Computed values

Ru(0001) surface with a 1/4 ML p(2×2) oxygen adlayer in hcp hollow sites, Br atom (bonded to 3 Ru of the surface) of reacted TiBr4 (split into Br3Ti (on O and Ru) and Br (on Ru)), at a coverage of 0.99/nm² by r2SCAN ΔSCF on r2SCAN+rVV10 geometries (remark: not checked against measurements; other products may be lower) -> ΔBE(Br 3d5/2) vs. Br bonded to Ti in TiBr4(g) (adsorbate-free surface work function Φ added) -1.70 eV, Br 3d5/2 BE shift, initial-state part (adsorbate-free surface WF added, reference: Br bonded to Ti in gas-phase TiBr4) 0.92 eV, Br 3d5/2 BE shift due to final-state effects, referenced to Br bound to Ti in TiBr4 vapor (WF of the adsorbate-free surface added to the BE) -2.62 eV
Ir(111)-(2×2) with 0.25 ML of O in fcc sites, Br atom (bonded to 3 Ir of the surface) of reacted TiBr4 (split into Br3Ti (on Ir and O) and Br (on Ir)), at a coverage of 0.98/nm² by PBEsol ΔSCF on r2SCAN+rVV10 geometries (remark: not checked against measurements; other products may be lower) -> ΔBE(Br 3d5/2) vs. Br bonded to Ti in TiBr4(g) (adsorbate-free surface work function Φ added) -1.21 eV